Simulation summary

La<sub>2</sub>Ir<sub>3</sub>Pb<sub>5</sub>(1 0 1) surface (Ibam, orthorhombic) by r2SCAN (remark: on (101), O next to La, H to Ir and La) -> dissociation barrier of adsorbed H<sub>2</sub>O (r2SCAN) 0.57 eV, DFT-r2SCAN transition-state energy for bond cleavage in H<sub>2</sub>O -0.201 eV